With SevenNet-0 (machine-learned potential), we obtain for γ-nickel(II) orthosilicate a frequency of the lowest Γ-point optical mode (negative values denote imaginary frequencies) of 116.8 cm-1.
Calculations on Y2In3Ga3N8 in P3m1, #156 with PET-MAD-S 1.6 (machine-learned potential) yield a frequency of the lowest Γ-point optical mode (negative values denote imaginary frequencies) of 31.44 cm-1.
With r²SCAN, we obtain for InGaO3 in Pcca, #54 a frequency of the lowest Γ-point optical mode (negative values denote imaginary frequencies) of 81.20 cm-1, a mean clamped-ion dielectric constant of 4.192 and a direction-averaged n(0) of 2.047.
Calculations on black P in Cmce (-0.75% uniaxial strain along [100]) with LDA yield a frequency of the lowest Γ-point optical mode (negative values denote imaginary frequencies) of 109.5 cm-1.
With r²SCAN, we obtain for Ba2AuCu in Fm-3m, #225 (keeping the Ca2AuCu lattice) a frequency of the lowest Γ-point optical mode (negative values denote imaginary frequencies) of 81.61 cm-1.
Calculations on ordered SrBr0.75Cl1.25 in Pm, #6 with r²SCAN yield a frequency of the lowest Γ-point optical mode (negative values denote imaginary frequencies) of 30.91 cm-1, a mean clamped-ion dielectric constant of 2.759 and a direction-averaged n(0) of 1.661.
Calculations on Ra2ZnSO6 in Fm-3m, #225 with GGA-PBEsol (remark: doubtful: two programs disagree under PBEsol) yield a frequency of the lowest Γ-point optical mode (negative values denote imaginary frequencies) of -108.1 cm-1.
With GGA-PBEsol, we obtain for Sr2PtPd3 in R-3m (+1.6% biaxial strain in the (10-10) plane) a frequency of the lowest Γ-point optical mode (negative values denote imaginary frequencies) of 80.52 cm-1.
Calculations on MgIn3 in I4/mmm, #139 with r²SCAN yield a frequency of the lowest Γ-point optical mode (negative values denote imaginary frequencies) of 66.88 cm-1.
With r²SCAN, we obtain for Hg2Zn4S3Se3 in P3m1, #156 (-2% uniaxial deformation along [0001]) a frequency of the lowest Γ-point optical mode (negative values denote imaginary frequencies) of 18.99 cm-1.
With vdW-DF2, we obtain for hafnium disulphide (HfS2) in R-3m, #166 a frequency of the lowest Γ-point optical mode (negative values denote imaginary frequencies) of 119.0 cm-1.
With PET-OMat-S (machine-learned potential), we obtain for BaSrSn2Te4 in P2/m, #10 a frequency of the lowest Γ-point optical mode (negative values denote imaginary frequencies) of 34.08 cm-1.
With GGA-PBEsol, we obtain for K2HgSiSe4 in I-42m, #121 (+1.2% uniaxial deformation along [001]) a frequency of the lowest Γ-point optical mode (negative values denote imaginary frequencies) of 37.85 cm-1, a mean clamped-ion dielectric constant of 5.990, a direction-averaged n(0) of 2.447 and a double refraction (ne − no) of 0.501.
Calculations on Hf6CdAg5 in Cmm2, #35 with GGA-PBEsol yield a frequency of the lowest Γ-point optical mode (negative values denote imaginary frequencies) of 47.65 cm-1.
With GGA-PBEsol, we obtain for ZrCuSn in P63mc, #186 (under biaxial strain of +1% in the (0001) plane) a frequency of the lowest Γ-point optical mode (negative values denote imaginary frequencies) of 91.11 cm-1.
Calculations on Al8Ga in I4/mmm, #139 with PET-MAD-S 1.6 (machine-learned potential) yield a frequency of the lowest Γ-point optical mode (negative values denote imaginary frequencies) of 92.64 cm-1.
With r²SCAN, we obtain for HfTiMnRh in P4mm, #99 a frequency of the lowest Γ-point optical mode (negative values denote imaginary frequencies) of 116.0 cm-1.
Calculations on IrSbP in P21/c (-1.5% biaxial strain in the (001) plane) with r²SCAN yield a frequency of the lowest Γ-point optical mode (negative values denote imaginary frequencies) of 102.7 cm-1.
With rVV10, we obtain for Sn2ZrS2Se4 in P-3m1, #164 (keeping the Sn2TiS2Se4 lattice) a frequency of the lowest Γ-point optical mode (negative values denote imaginary frequencies) of 22.33 cm-1.
With r2SCAN+D4, we obtain for LaLuCu2O2Se2 in P4mm (-1.6% uniaxial strain along [100]) a frequency of the lowest Γ-point optical mode (negative values denote imaginary frequencies) of 52.05 cm-1, a mean clamped-ion dielectric constant of 7.320 and a direction-averaged n(0) of 2.705.
With GGA-PBEsol, we obtain for CdHgZn4Se6 in P3m1, #156 a frequency of the lowest Γ-point optical mode (negative values denote imaginary frequencies) of 19.76 cm-1.
Calculations on Al3BN2P2 in P-4m2 (at 4 GPa) with GGA-PBEsol yield a frequency of the lowest Γ-point optical mode (negative values denote imaginary frequencies) of 146.2 cm-1, a mean κ_lat (T = 300 K) of 95.44 W m⁻¹ K⁻¹, a lattice thermal conductivity perpendicular to the c axis at 300 K of 111.0 W m⁻¹ K⁻¹, a c-axis lattice thermal conductivity at 300 K of 64.22 W m⁻¹ K⁻¹ and an average lattice thermal conductivity of the isotopically pure crystal at 300 K of 96.35 W m⁻¹ K⁻¹.
With r²SCAN, we obtain for CsBa2TlI6 in R3, #146 a frequency of the lowest Γ-point optical mode (negative values denote imaginary frequencies) of 23.36 cm-1, a mean clamped-ion dielectric constant of 3.144, a direction-averaged n(0) of 1.773 and a double refraction (ne − no) of -0.020.
With r²SCAN, we obtain for TiCu3 in Pmmn (-3% uniaxial strain along [010]) a frequency of the lowest Γ-point optical mode (negative values denote imaginary frequencies) of 110.5 cm-1.
Calculations on galena (lead sulphide) in Fm-3m, #225 (ε_biax = +2% in the (111) plane, all other strains zero) with WC yield a frequency of the lowest Γ-point optical mode (negative values denote imaginary frequencies) of 53.60 cm-1.
Calculations on Rb2FeBr4 in I4/mmm, #139 with GGA-PBEsol (remark: not the ground state) yield a frequency of the lowest Γ-point optical mode (negative values denote imaginary frequencies) of 19.39 cm-1.
Calculations on GaAlAsBi in P3m1, #156 with LDA yield a frequency of the lowest Γ-point optical mode (negative values denote imaginary frequencies) of 39.44 cm-1.
With GGA-PBEsol, we obtain for MgHg3SeTe3 in R3m, #160 (ε_biax = +1.6% in the (0001) plane, all other strains zero) a frequency of the lowest Γ-point optical mode (negative values denote imaginary frequencies) of 17.52 cm-1.
Calculations on VIrAl2 in P4/mmm with HSE yield a frequency of the lowest Γ-point optical mode (negative values denote imaginary frequencies) of 118.8 cm-1.
Calculations on CaHfF6 in Fm-3m with GGA-PBEsol yield a frequency of the lowest Γ-point optical mode (negative values denote imaginary frequencies) of 23.29 cm-1.
With GGA-PBEsol, we obtain for KInCl3 in R3, #146 (ε_biax = +1% in the (0001) plane, all other strains zero) a frequency of the lowest Γ-point optical mode (negative values denote imaginary frequencies) of 52.29 cm-1, a mean clamped-ion dielectric constant of 3.449 and a direction-averaged n(0) of 1.857.
With PET-OMat-S (machine-learned potential), we obtain for VPtGe in P21/m, #11 (under biaxial strain of +1.5% in the (100) plane) a frequency of the lowest Γ-point optical mode (negative values denote imaginary frequencies) of 74.44 cm-1.